- Na2PtHgBi2 (space group I-42d): hybrid DFT (HSE06) calculated VBM–CBM gap 0.00 eV
- Br$_6$InLi$_2$Sc (space group Cmc2$_1$): r2SCAN+rVV10 heat of formation -1.59 eV atom⁻¹
- AgO$_7$Si$_2$Sr$_2$ (space group P$\bar{4}$2$_1$m): DFT (r2SCAN) site magnetic moment (max.) 0.40 μB, spontaneous magnetization 0.00 T, ferromagnetic stabilization energy relative to the lowest competing magnetic order -10.7 meV per magnetic atom
- Ga$_2$PtSc (space group Cmcm): DFT (r2SCAN) heat of formation -0.95 eV atom⁻¹